DFT results

Crystal, System, Method, Normal component of the Pt kinetic energy after 19.34 fs [eV], Normal component of the Pt kinetic energy after 37.03 fs [eV], Normal component of the Pt kinetic energy after 55.63 fs [eV], Normal component of the Pt kinetic energy after 75.39 fs [eV], Normal component of the Pt kinetic energy after 100.47 fs [eV], Normal component of the Pt kinetic energy after 128.18 fs [eV]
bare Pt(111) surface, "recoil ejection of Pt from the surface, 10.52 eV recoil of the topmost Pt atom (9 Pt-Pt bonds to the surface) at 25° to the outward normal, random open azimuth, 0.80 nm² supercell, 0 K, one trajectory", r2SCAN molecular dynamics, 8.13, 7.47, 6.59, 5.37, 3.81, 2.54